Computed values

DFT-PBEsol run on zabuyelite (Li2CO3), (001) facet, slab thickness = 5.8 Å finished: ionisation energy = 6.09 eV
PET-MAD-S 1.6 (machine-learned potential) run on Ga3In3Sb2As4 [No. 8] finished: ΔEf = -0.31 eV per atom
DFT-PBEsol run on Al5GaAs5P [No. 6] finished: calculated electronic band gap = 1.17 eV
HSE06@PBE run on HgTe [P3221], (10-10) surface, 15.1 Å film finished: E_vac − E_CBM = 4.14 eV [experiment: HgTe (F-43m): electron affinity 5.5 eV]
PET-OMat-S (machine-learned potential) run on Mg3RuC4 [Immm], (100) surface, 3.4 Å film finished: surface energy = 0.96 J m-2
PBEsol+D3 run on AlLaO3 [No. 140], (100) facet, slab thickness = 10.8 Å finished: ionisation energy = 6.16 eV
DFT-PBE run on VNb2N3 [No. 187], neutral Va_{V}, supercell size: 24 atoms finished: DOS within ~0.4 eV of EF = 0.376 states/eV per atom, spin polarisation of the electronic states near the Fermi level = 22.96 %, total spin moment per cell = 1.342 Bohr magnetons, largest single-site spin moment (m_max) = 0.424 Bohr magnetons
DFT-r2SCAN run on TiHf2C3 [No. 65], (010) facet, slab thickness = 20.3 Å finished: DOS within ~0.2 eV of EF = 0.119 states/eV per atom
DFT-PBE run on NiPt5Ge3Si [No. 38], (010) facet, slab thickness = 6.9 Å (remark: doubtful: it includes the strain energy of another functional's geometry) finished: surface energy = 1.14 J m-2
RPBE run on VNbO5 [No. 8], (010) facet, slab thickness = 5.6 Å finished: calculated electronic band gap = 1.79 eV
DFT-PBEsol run on TiInF4 [No. 215], (110) facet, slab thickness = 7.2 Å (remark: doubtful) finished: slab thickness between the outermost nuclei = 5.876 Å
WC run on SnHfO4 [No. 65], Bi_{Hf}, on 1 of 4 sublattice sites finished: calculated widest gap in the density of states around EF = 1.127 eV, calculated energy gap between occupied and unoccupied states = 0.000 eV
SevenNet-0 (machine-learned potential) run on ordered In0.75Ga0.25P0.5As0.5 [No. 42] finished: highest Γ-point phonon frequency of the simulation cell = 307.4 cm-1, mixing energy relative to In2PAs and Ga2PAs in the P-4m2 structure = 8.444 meV/atom
DFT-HSE06 run on Bi2Ca2Sr2O [No. 44], (100) facet, slab thickness = 4.8 Å finished: ionisation energy = 2.81 eV
AM05 run on Ge2N2O [No. 36], neutral O_{i}, 30-site supercell, all Δμ = 0 relative to the elemental phases (remark: doubtful: it includes the strain energy of another functional's geometry) finished: formation enthalpy = 0.86 eV
DFT-PBEsol run on ordered Mg0.75Zn0.125Cd0.125S [No. 2] (remark: doubtful: it relaxed to a cell whose proportions differ from the given one's by over 8%) finished: ΔEf = -1.24 eV per atom